Calculated properties

crystal & case & functional & remark & result \\
\hline
the reaction AlH(CH3)2* + RuCl4* → AlH(CH3)2Cl* + RuCl3* on Al/Ru-terminated RuAl(110) & - & harmonic transition-state theory on rev-vdW-DF2 & this method missed its lab check on barriers; close to its periodic image, so may depend on the cell's size; the barrier may be too low, as DFT didn't follow the whole path & 200 °C forward rate constant per site at unit coverages, log10(k/s⁻¹) 3.5; 300 °C forward rate constant per site at unit coverages, log10(k/s⁻¹) 5.2; 400 °C forward rate constant per site at unit coverages, log10(k/s⁻¹) 6.3; log10 of the reverse rate constant in s⁻¹ at 300 °C, per site at unit coverages 11.8 \\
CH$_{3}$N(CH$_{3}$)CH$_{2}$CH* dissociation to CH$_{3}$N(CH$_{3}$)CHCH* + H* on the CoSi$_{2}$(110) surface exposing both Co and Si & - & harmonic transition-state theory on optB88-vdW//rev-vdW-DF2 & the same calculation in rev-vdW-DF2 missed its lab check on barriers & log10 of the rate constant of the forward reaction in s⁻¹ at 200 °C 5.2; log10 of the rate constant of the forward reaction in s⁻¹ at 300 °C 6.6; log10 of the rate constant of the forward reaction in s⁻¹ at 400 °C 7.6; log10 of the reverse rate constant in s⁻¹ at 300 °C, per site at unit coverages 6.1 \\
dissociation of Si$_{3}$H$_{8}$* into SiH$_{3}$SiH$_{2}$SiH$_{2}$* and H* on the Si-terminated C54 TiSi$_{2}$(111) surface precovered with 5.9 I atoms/nm² & 1.36 nm² cell & harmonic transition-state theory on optB88-vdW//rev-vdW-DF2 & the same calculation in rev-vdW-DF2 missed its lab check on clean surfaces' barriers; it may split as it lands; the layer has a lower arrangement that the search missed; the layer rearranges into a higher form than its reference, and a lower one may exist & log10 of the rate constant of the forward reaction in s⁻¹ at 200 °C 3.7; log10 of the rate constant of the forward reaction in s⁻¹ at 300 °C 5.0; log10 of the rate constant of the forward reaction in s⁻¹ at 400 °C 5.9 \\
Ni(CO)$_{2}$* → Ni(CO)* + CO* on Al-terminated Ni$_{2}$Al$_{3}$(10-11) & - & harmonic transition-state theory on RPBE//rev-vdW-DF2 & - & log10 of the rate constant of the forward reaction in s⁻¹ at 200 °C 4.2; log10 of the rate constant of the forward reaction in s⁻¹ at 300 °C 5.7; log10 of the rate constant of the forward reaction in s⁻¹ at 400 °C 6.8; log10 of the reverse rate constant in s⁻¹ at 300 °C, per site at unit coverages 11.7 \\
reaction chd* → cyclo[CH$_{2}$CHCHCHCHCH]* + H* on Mo(110) precovered with 10.7 CO per nm² & 1.12 nm² cell, chd: 1,3-cyclohexadiene & harmonic transition-state theory on rev-vdW-DF2 & this method missed its lab check on clean surfaces' barriers; may be too fast, as any rise to the separated fragments isn't counted & log10 of the rate constant of the forward reaction in s⁻¹ at 200 °C 5.8; log10 of the rate constant of the forward reaction in s⁻¹ at 300 °C 6.5; log10 of the rate constant of the forward reaction in s⁻¹ at 400 °C 7.0 \\
the reaction (CH3)3CNH2* → CH3C(CH2)(CH3)NH2* + H* on Ru(0001) precovered with 5.9 Cl per nm² & 1.02 nm² cell & harmonic transition-state theory on RPBE//rev-vdW-DF2 & may be too fast, as any rise to the separated fragments isn't counted & log10 of the rate constant of the forward reaction in s⁻¹ at 200 °C -0.1; log10 of the rate constant of the forward reaction in s⁻¹ at 300 °C 2.0; log10 of the rate constant of the forward reaction in s⁻¹ at 400 °C 3.5 \\
the reaction SiHF2* → SiHF* + F* on Ir(100) & - & harmonic transition-state theory on optB88-vdW//rev-vdW-DF2 & the same calculation in rev-vdW-DF2 missed its lab check on barriers; only an estimate, as no saddle converged; further bonds break past the saddle & log10 of the rate constant of the forward reaction in s⁻¹ at 200 °C 4.8; log10 of the rate constant of the forward reaction in s⁻¹ at 300 °C 6.2; log10 of the rate constant of the forward reaction in s⁻¹ at 400 °C 7.2; log10 of the reverse rate constant in s⁻¹ at 300 °C, per site at unit coverages 12.7 \\
the reaction SiCl4* → SiCl3* + Cl* on Ru/Si-terminated CsCl-type RuSi(110) precovered with 6.2 Cl per nm² & 0.97 nm² cell & harmonic transition-state theory on rev-vdW-DF2 & this method missed its lab check on clean surfaces' barriers; the search may have missed a lower arrangement of the layer; may be too fast, as any rise to the separated fragments isn't counted; DFT didn't follow the whole path & log10 of the rate constant of the forward reaction in s⁻¹ at 200 °C -5.2; log10 of the rate constant of the forward reaction in s⁻¹ at 300 °C -2.3; log10 of the rate constant of the forward reaction in s⁻¹ at 400 °C -0.2; base-10 logarithm of the reaction probability per incident gas molecule at 300 °C, if not blocked by the layer -15.5 \\
reaction SiH3CH3* → CH3* + SiH3* on Si-terminated IrSi(011) (axes b < a < c) precovered with 2.5 CH2CHCH2 per nm² & 1.57 nm² cell & harmonic transition-state theory on rev-vdW-DF2 & this method missed its lab check on clean surfaces' barriers & log10 of the rate constant of the forward reaction in s⁻¹ at 200 °C -8.7; log10 of the rate constant of the forward reaction in s⁻¹ at 300 °C -5.1; log10 of the rate constant of the forward reaction in s⁻¹ at 400 °C -2.7; base-10 logarithm of the reaction probability per incident gas molecule at 300 °C, if not blocked by the layer -18.0 \\
the reaction MoF5* + SiCl3* → MoF4* + SiCl3F* on Mo/Si-terminated tetragonal MoSi2(110) & - & harmonic transition-state theory on r²SCAN+rVV10//rev-vdW-DF2 & the same calculation in rev-vdW-DF2 missed its lab check on barriers & 200 °C forward rate constant per site at unit coverages, log10(k/s⁻¹) 6.5; 300 °C forward rate constant per site at unit coverages, log10(k/s⁻¹) 7.7; 400 °C forward rate constant per site at unit coverages, log10(k/s⁻¹) 8.6; log10 of the reverse rate constant in s⁻¹ at 300 °C, per site at unit coverages -1.9 \\
dissociation of adsorbed CHCHCH into adsorbed CHCHC and H on Rh(100) & - & harmonic transition-state theory on rev-vdW-DF2 & this method missed its lab check on barriers & log10 of the rate constant of the forward reaction in s⁻¹ at 200 °C 5.2; log10 of the rate constant of the forward reaction in s⁻¹ at 300 °C 6.6; log10 of the rate constant of the forward reaction in s⁻¹ at 400 °C 7.6; log10 of the reverse rate constant in s⁻¹ at 300 °C, per site at unit coverages 7.4 \\
reaction AlH(Cp)* → AlH* + (Cp)* on Al-terminated D023-ZrAl3(110) & - & harmonic transition-state theory on optB88-vdW//rev-vdW-DF2 & the same calculation in rev-vdW-DF2 missed its lab check on barriers & log10 of the rate constant of the forward reaction in s⁻¹ at 200 °C 7.9; log10 of the rate constant of the forward reaction in s⁻¹ at 300 °C 8.7; log10 of the rate constant of the forward reaction in s⁻¹ at 400 °C 9.3; log10 of the reverse rate constant in s⁻¹ at 300 °C, per site at unit coverages 10.0 \\
reaction HfH(cyclo[CCHCHCHCH])Cl* → HfHCl* + cyclo[CCHCHCHCH]* on Hf/N-terminated HfN(100) & - & harmonic transition-state theory on RPBE//rev-vdW-DF2 & DFT didn't follow the whole path & log10 of the rate constant of the forward reaction in s⁻¹ at 200 °C -12.8; log10 of the rate constant of the forward reaction in s⁻¹ at 300 °C -8.3; log10 of the rate constant of the forward reaction in s⁻¹ at 400 °C -5.2; log10 of the reverse rate constant in s⁻¹ at 300 °C, per site at unit coverages 6.3 \\
dissociation of adsorbed CH$_{2}$CHCH into CHCHCH* and H* on Al-terminated NiAl(100) & - & harmonic transition-state theory on r²SCAN+rVV10//rev-vdW-DF2 & the same calculation in rev-vdW-DF2 missed its lab check on barriers & log10 of the rate constant of the forward reaction in s⁻¹ at 200 °C 5.3; log10 of the rate constant of the forward reaction in s⁻¹ at 300 °C 6.8; log10 of the rate constant of the forward reaction in s⁻¹ at 400 °C 7.8; log10 of the reverse rate constant in s⁻¹ at 300 °C, per site at unit coverages -1.6 \\
decomposition of AlH(CH$_{3}$)$_{2}$* to Al(CH$_{3}$)$_{2}$* + H* on the Al/Co termination of CoAl(110) in the presence of preadsorbed aluminum (14.3 atoms/nm²) & 0.91 nm² cell & harmonic transition-state theory on RPBE//rev-vdW-DF2 & it may split as it lands & log10 of the rate constant of the forward reaction in s⁻¹ at 200 °C 11.9; log10 of the rate constant of the forward reaction in s⁻¹ at 300 °C 12.2; log10 of the rate constant of the forward reaction in s⁻¹ at 400 °C 12.4 \\
the reaction SiHCl3* → SiHCl2* + Cl* on Ni/Si-terminated NiSi(111) precovered with 1.9 (Cp) per nm² & 1.54 nm² cell & harmonic transition-state theory on rev-vdW-DF2 & this method missed its lab check on clean surfaces' barriers; the surface itself rearranges; the layer rearranges into a higher form than its reference, and a lower one may exist; a lower path, on which other bonds change too, may exist; the saddle is mainly another motion than the bond's breaking & log10 of the rate constant of the forward reaction in s⁻¹ at 200 °C 1.4; log10 of the rate constant of the forward reaction in s⁻¹ at 300 °C 3.2; log10 of the rate constant of the forward reaction in s⁻¹ at 400 °C 4.5; log10 of the reverse rate constant in s⁻¹ at 300 °C, per site at unit coverages -10.5; base-10 logarithm of the reaction probability per incident gas molecule at 300 °C, if not blocked by the layer -8.6 \\